Zr₃Sn [Pm3̄m] | SCAN+rVV10 | DOS near EF (about ±0.2 eV): 1.101 states/eV per atom | average Fermi velocity: 3.174 10⁵ m/s
YCo₂NiB [P4/mmm], on the lattice of YRh2NiB | r²SCAN | DOS near EF (about ±0.2 eV): 0.468 states/eV per atom | spin polarization ratio near the Fermi energy: 12.59 % | maximum spin magnetic moment on a single atom: 1.666 μ_B
CaLiScIn [F-43m], on the lattice of CaMgScIn | LDA (VWN) | DOS near EF (about ±0.2 eV): 0.760 states/eV per atom | average Fermi velocity: 2.901 10⁵ m/s
TaRu2Al [Fm-3m], on the lattice of TaCo2Al | BLYP | DOS near EF (about ±0.2 eV): 0.046 states/eV per atom
HfSeTe [P3m1] | LDA | DOS near EF (about ±0.2 eV): 0.198 states/eV per atom | average Fermi velocity: 3.479 10⁵ m/s
rutile-type tungsten dioxide, -1% biaxial strain in the (100) plane | TM | DOS near EF (about ±0.2 eV): 0.236 states/eV per atom | energy difference ΔE with respect to the unstrained lattice: 2.656 meV atom⁻¹ | ⟨σ∥⟩ (tension positive): -3.622 GPa
D03 trimanganese silicide, -3.6% uniaxial strain along [001] | MN15-L | DOS near EF (about ±0.2 eV): 0.802 states/eV per atom | average Fermi velocity: 3.144 10⁵ m/s | spin polarization ratio near the Fermi energy: -27.71 % | maximum spin magnetic moment on a single atom: 2.951 μ_B [experiment: unstrained Mn3Si (D0_3, Fm-3m): ordered moment 1.72 μB (for Mn, 4.2 K, C site)]
MgRhZn [Amm2] | HSE06 | DOS near EF (about ±0.2 eV): 0.212 states/eV per atom | Hill-averaged shear modulus GH: 59.05 GPa | Hill-averaged Young's modulus: 151.4 GPa | ν_VRH: 0.282 | longitudinal sound velocity vl (polycrystalline): 5.181 km/s | isotropic aggregate VS: 2.855 km/s
VW [Cmmm] | SCAN | DOS near EF (about ±0.2 eV): 0.887 states/eV per atom | average Fermi velocity: 5.133 10⁵ m/s
1T-palladium diselenide [P3̄m1] | rVV10 | DOS near EF (about ±0.2 eV): 0.437 states/eV per atom | average Fermi velocity: 5.370 10⁵ m/s
MAX-phase Ta₂GaC, +2.4% uniaxial strain along [1-100], other dimensions held | OFR2 | DOS near EF (about ±0.2 eV): 0.409 states/eV per atom
A15 Nb₃Si, +1% uniaxial strain along [110] | HSE06 (remark: doubtful: the cells may differ in a second way, such as a distortion that only some of them made, so their differences needn't come from the stated change) | DOS near EF (about ±0.2 eV): 0.878 states/eV per atom | energy difference ΔE with respect to the unstrained lattice: -3.386 meV atom⁻¹ | σ_uniaxial (tensile > 0): 1.667 GPa
AuCu₂SbS₄ [I4̄2m] | PBEsol | DOS near EF (about ±0.2 eV): 0.248 states/eV per atom | elastic stiffness constant C11: 97.04 GPa | elastic stiffness constant C12: 71.29 GPa | elastic stiffness constant C13: 69.93 GPa | elastic stiffness constant C33: 95.69 GPa | elastic stiffness constant C44: -13.69 GPa
Mn₃Co₄Zn [R3̄m] | r2SCAN+rVV10 | DOS near EF (about ±0.2 eV): 0.917 states/eV per atom | spin polarization ratio near the Fermi energy: 4.46 % | maximum spin magnetic moment on a single atom: 3.118 μ_B
WPt5 [P-62m], at 6 GPa | WC | DOS near EF (about ±0.2 eV): 1.054 states/eV per atom
Sn₂PbSi [C2] | PBEsol | DOS near EF (about ±0.2 eV): 0.092 states/eV per atom | Hill-averaged shear modulus GH: 21.72 GPa | Hill-averaged Young's modulus: 56.09 GPa | ν_VRH: 0.291 | longitudinal sound velocity vl (polycrystalline): 3.463 km/s | isotropic aggregate VS: 1.879 km/s
ordered PbGe₀.₂₅Sn₀.₇₅ [Amm2], -2.4% biaxial strain in the (010) plane, other dimensions held | r2SCAN+SOC | DOS near EF (about ±0.2 eV): 0.108 states/eV per atom | energy difference ΔE with respect to the unstrained lattice: 11.61 meV atom⁻¹ | ⟨σ∥⟩ (tension positive): -2.228 GPa
FeRhNi₄ [Amm2] | optB86b-vdW+SOC | DOS near EF (about ±0.2 eV): 1.026 states/eV per atom | maximum spin magnetic moment on a single atom: 2.772 μ_B | largest absolute orbital contribution to an atom's magnetic moment: 0.049 μ_B
SrCaMgGa [F4̄3m] | PBEsol | DOS near EF (about ±0.2 eV): 0.610 states/eV per atom | average Fermi velocity: 5.156 10⁵ m/s | Hill-averaged shear modulus GH: 18.64 GPa | Hill-averaged Young's modulus: 46.28 GPa | elastic stiffness constant C11: 42.69 GPa | elastic stiffness constant C12: 23.33 GPa
Mg₂GaSi [Amm2] | PBEsol | DOS near EF (about ±0.2 eV): 0.230 states/eV per atom | average Fermi velocity: 8.178 10⁵ m/s | Hill-averaged shear modulus GH: 29.23 GPa | Hill-averaged Young's modulus: 75.45 GPa | ν_VRH: 0.290 | longitudinal sound velocity vl (polycrystalline): 5.571 km/s
Au₂Ge₂BiSb [Pm], -0.5% uniaxial strain along [001] | r2SCAN+SOC | DOS near EF (about ±0.2 eV): 0.430 states/eV per atom
Ta₂CrFe [Fm3̄m] | r2SCAN+SOC | DOS near EF (about ±0.2 eV): 0.268 states/eV per atom
CdIr₂Sn₂ [P3̄m1], +3% biaxial strain in the (0001) plane, other dimensions held | HISS | DOS near EF (about ±0.2 eV): 0.326 states/eV per atom | energy difference ΔE with respect to the unstrained lattice: 33.95 meV atom⁻¹ | ⟨σ∥⟩ (tension positive): 8.708 GPa
Ti3Os [Immm] | WC | DOS near EF (about ±0.2 eV): 1.119 states/eV per atom | average Fermi velocity: 2.652 10⁵ m/s
In₂SiO [R3̄m] | AM05 (remark: doubtful) | DOS near EF (about ±0.2 eV): 0.290 states/eV per atom
MgScAuPt [P4mm], on the lattice of MgScIrPt | r²SCAN | DOS near EF (about ±0.2 eV): 0.387 states/eV per atom | average Fermi velocity: 7.863 10⁵ m/s | free-carrier plasma energy averaged over all directions: 6.908 eV | in-plane Drude plasma frequency: 6.732 eV | unscreened plasma frequency along c: 7.248 eV | (ρλ)_avg over directions: 9.011 10⁻¹⁶ Ω m²
ZrNiCu4 [F-43m] | LDA | DOS near EF (about ±0.2 eV): 0.433 states/eV per atom
VNiSi [C2/m] | r²SCAN | DOS near EF (about ±0.2 eV): 0.700 states/eV per atom | free-carrier plasma energy averaged over all directions: 2.995 eV | (ρλ)_avg over directions: 15.00 10⁻¹⁶ Ω m²
ruthenium monoboride [P6̄m2], +2% biaxial strain in the (10-10) plane, other dimensions held | SCAN | DOS near EF (about ±0.2 eV): 0.257 states/eV per atom | average Fermi velocity: 6.979 10⁵ m/s | energy difference ΔE with respect to the unstrained lattice: 21.50 meV atom⁻¹ | ⟨σ∥⟩ (tension positive): 15.45 GPa
TiZn₃ [P4/mmm] | HSE06 | DOS near EF (about ±0.2 eV): 0.375 states/eV per atom
ZrNi₂Cu [P4/mmm], on the lattice of TiNi2Cu | LDA | DOS near EF (about ±0.2 eV): 0.394 states/eV per atom | average Fermi velocity: 3.932 10⁵ m/s
Au₂Sn₃In [P6̄m2] | r2SCAN+SOC | DOS near EF (about ±0.2 eV): 0.484 states/eV per atom